DFT results

With PBE, we obtain for the point defect V(Li) (q = 0) (site 3 of 8) in Li16TaNbP8O (R3) (vs. pure elements, 27 atoms/cell) (remark: doubtful: it includes the strain energy of another functional's geometry) an energy of formation of 2.15 eV. With PET-OMAD-S (machine-learned potential), we obtain for the point defect V(Sn) (q = 0) (next to 6 S) in ordered SnS1.5Te0.5 (P3m1) (vs. pure elements, 24 atoms/cell) (remark: doubtful: it includes the strain energy of another functional's geometry) an energy of formation of 3.07 eV. With PET-OMat-S (machine-learned potential), we obtain for the point defect V(Sc) (q = 0) in Sc2InN3 (I4/mmm) (vs. pure elements, 30 atoms/cell) an energy of formation of 8.57 eV. With PBEsol, we obtain for the point defect Li(Sc) (q = 0) in LiCoSc2 (Fm-3m) (vs. pure elements, 32 atoms/cell) an energy of formation of 1.13 eV. With PET-OMat-S (machine-learned potential), we obtain for the point defect W(Nb) (q = 0) in NbWS4 (P-6m2) (vs. pure elements, 24 atoms/cell) (remark: doubtful: it includes the strain energy of another functional's geometry) an energy of formation of 0.32 eV. With PET-OMat-S (machine-learned potential), we obtain for the point defect V(As) (q = 0) (site 3 of 7) in GaAl6As7 (Cm) (vs. pure elements, 42 atoms/cell) an energy of formation of 3.08 eV. With PET-OMat-S+D3(BJ) (machine-learned potential), we obtain for the point defect V(As) (q = 0) (next to 2 Ga and 2 In) in ordered In0.25Ga0.75As (Amm2) (vs. pure elements, 32 atoms/cell) an energy of formation of 1.83 eV. Calculations on the point defect C(i) (q = 0) in MoN (P63/mmc) (supercell size: 32 atoms, chemical potential limit: Mo-rich) with vdW-DF (remark: doubtful: it includes the strain energy of another functional's geometry) yield an energy of formation of 4.81 eV.